| compound | symmetry | functional | remark | mixing energy relative to In6As5P and Al6As5P in the Cm structure [meV/atom] |
|---|---|---|---|---|
| Al5InAs5P | Cm, No. 8 | MS2 | doubtful: it includes the strain energy of another functional's geometry | 6.154 |
| Al4In2As5P | Cm, No. 8 | PBEsol | doubtful: it includes the strain energy of another functional's geometry | 3.422 |